Formula & Symmetry & Functional & ρ [g/cc] & Average nearest-neighbor distance [Å] & Lattice parameter along the a axis [Å] & Unit-cell edge length c [Å] & Pb-site bond length averaged over the 10 nearest neighbours [Å] \\
\hline
SnPb$_{8}$SiGe$_{2}$ & I4/mmm & DFT (LDA) & 9.178 & 3.015 & 7.164 & 13.75 & 3.345 \\